Simulation summary

Crystal & System & Method & Remark & Result \\
\hline
the reaction SiBrI2* → SiI2* + Br* on Sc/Si-terminated ScSi(010) (axes c < a < b) & - & RPBE//rev-vdW-DF2 & the saddle is mainly another motion than the bond's breaking; a reactant or product has no intact minimum; further bonds break past the saddle & activation energy from the adsorbed reactant 0.01 eV \\
amorphous GaZnO_x (Ga/Zn = 1/1) & O atom (bonded to 1 Ga and 3 Zn; 2.57 Å from the defect) at an O vacancy (charge 0; the missing O was bonded to 2 Ga and 2 Zn; nearest metals Ga at 1.2 Å, Ga at 1.6 Å, Zn at 2.4 Å, Zn at 2.4 Å and Zn at 3.4 Å) & LAK on r2SCAN geometries & such values missed their lab check; a learned potential made the glass & NQCC C_Q for ¹⁷O -3.01 MHz \\
transition state in the aqueous cleavage of the Si-O bond of Si(CH2CH2CF3)(CH3)2-OSiH3 (a cluster model of a silylated oxide or low-k film) by H3PO4 & 3 further explicit waters, etchant at 1 mol/L, direct path with no adduct; at this point: Si-O forms, Si-O breaks and 3 H transfers & ωB97M-V/SMD//B3LYP-D4 & - & Si–O(leaving group) Wiberg bond index 0.42; net atomic charge of the silicon centre from intrinsic atomic orbitals 1.49 e; leaving O atom charge (IAO) -0.93 e; Wiberg index of the developing Si···O bond 0.29 \\
amorphous indium gallium zinc oxide with an atomic ratio of In:Ga:Zn = 1:1:4 & defect-free quenched configuration #5 & HSE06 ΔSCF on r2SCAN geometries & such values missed their lab check; a learned potential made the glass & change in the average core-level separation Eb(O 1s) − Eb(In 3d) compared with the In2O3 crystal 0.11 eV; change in the mean core-level separation Eb(O 1s) − Eb(Ga 2p) compared with the β-Ga2O3 crystal -0.15 eV; change in the average core-level separation Eb(O 1s) − Eb(Zn 2p) compared with the ZnO crystal -0.25 eV \\
gas-phase conversion of RhCl3 to RhBrCl2 via protonolysis by HBr with release of HCl & - & CCSD(T)//ωB97X-D3(BJ) & the same calculation in ωB97M-V missed its lab check on activation energies; a ground state's spin is unsure; its basis overbinds saddles with such heavy atoms, so the barrier is probably too low & enthalpy of activation at 298 K (singlet pathway, from separated reactants) -24.7 kJ/mol \\
amorphous indium gallium zinc oxide with an atomic ratio of In:Ga:Zn = 1:4:1 & O atom (of those within 4 Å) whose 1s level changes most at an O vacancy (charge +2) & r2SCAN ΔSCF & not checked against measurements; a learned potential made the glass; without the cell's charged background, about 0.2 eV higher per unit of positive charge; most sites include a lasting rearrangement of the glass & O 1s core-level shift (CLS) averaged over 34 sites and referenced to the mean O binding energy in the defect-free film 0.27 eV; O 1s core-level binding energy shift relative to the O average in the defect-free film (minimum over 34 sites) -0.64 eV; O 1s core-level binding energy shift relative to the O average in the defect-free film (maximum over 34 sites) 1.24 eV; O 1s core-level shift (CLS) from the mean O 1s binding energy of the defect-free film, averaged over the 4 sites with 2 Ga and 1 Zn nearest neighbours 0.53 eV; mean O 1s binding energy of the 11 sites bound to 3 Ga minus that of all O atoms in the defect-free film 0.45 eV; O 1s core-level shift (CLS) from the mean O 1s binding energy of the defect-free film, averaged over the 3 sites with 1 Ga and 2 Zn nearest neighbours -0.12 eV \\
wurtzite-phase ZnO(0001) ALD starting surface with 5.6 bridging hydroxyls (OH) per nm² & reaction OH* + EtOH → OEt* + H2O (surface group's replacement), A = 1.08 nm² per surface cell & RPBE//r2SCAN+rVV10 & not checked against measurements; a barrierless path may exist; a higher saddle may lie on the way; a lower path may exist; the polar slab has an unscreened field; the product isn't quite the equation's; the saddle covers only a later part of the step & activation barrier from the start of the path 0.03 eV; ΔETS with reactants at infinite separation as reference -0.35 eV; overall activation energy, largest rise from any state to a later one, with desorption included 0.57 eV \\
interstitially incorporated O close to where the SiO2 film meets the 4H-SiC(11-20) substrate & on the a-SiO2 side, 0.6 Å from interface 1, bonds to Si: 2 at charge +2, 2 at charge -2 & r²SCAN & one site in one model; its rebonding leaves an atom further out short of a bond; the defect moves or rebonds away from this site; its depth differs with its charge; the same calculation in HSE06 missed its lab check & U_eff (q = 0) 1.75 eV \\